{"formula": "Zr5NbBC4", "sg": "C2/m, monoclinic", "xc": "r2SCAN", "E_form [eV/atom]": -0.87}
{"formula": "LaPdNiGe2", "sg": "P4/nmm, tetragonal", "xc": "HSE06", "remark": "doubtful: it includes the strain energy of another functional's geometry", "E_form [eV/atom]": -0.89}
{"formula": "NbWGe2Si2", "sg": "C2/m, monoclinic", "xc": "SevenNet-l3i5 (machine-learned potential)", "E_form [eV/atom]": -0.23}
{"formula": "FeCoNi8", "sg": "P4/m, tetragonal", "xc": "PBEsol", "E_form [eV/atom]": -0.02}
{"formula": "Sc5SbTe4", "sg": "I4/m, tetragonal", "xc": "r2SCAN", "E_form [eV/atom]": -1.28}
{"formula": "Ca2MgCoRh", "sg": "C2/c, monoclinic", "xc": "MACE-MPA-0 (machine-learned potential)", "E_form [eV/atom]": -0.16}
{"formula": "MoPtPd", "sg": "Imm2, orthorhombic", "xc": "PBEsol", "E_form [eV/atom]": -0.29}
{"formula": "IrRhNi2Al4", "sg": "R-3m, rhombohedral", "xc": "HSE06", "remark": "doubtful: it includes the strain energy of another functional's geometry", "E_form [eV/atom]": -0.93}
{"formula": "padmaite (PdBiSe)", "xc": "LDA", "remark": "doubtful: it includes the strain energy of another functional's geometry", "E_form [eV/atom]": -0.38}
{"formula": "Sr3Zr2PbO9", "sg": "P-3m1, trigonal", "xc": "MACE-MPA-0 (machine-learned potential)", "E_form [eV/atom]": -2.82}
{"formula": "Mg5In2Sn2", "sg": "C2/m, monoclinic", "xc": "PET-MAD-S 1.6 (machine-learned potential)", "E_form [eV/atom]": -0.10}
{"formula": "Ag2GaAlO4", "sg": "I-4", "xc": "r2SCAN", "E_form [eV/atom]": -1.74}
{"formula": "MoIr2", "sg": "Cmcm", "xc": "PET-OMat-S (machine-learned potential)", "E_form [eV/atom]": -0.35}
{"formula": "MgPt5Pd2", "sg": "I4/mmm", "xc": "r²SCAN+SOC", "remark": "doubtful: it includes the strain energy of another functional's geometry", "E_form [eV/atom]": -0.33}
{"formula": "Ru3RhAl4", "sg": "I4/mmm, tetragonal", "xc": "PBEsol", "E_form [eV/atom]": -0.77}
{"formula": "Cd6Se4TeS", "sg": "C222, orthorhombic", "xc": "r2SCAN", "E_form [eV/atom]": -0.72}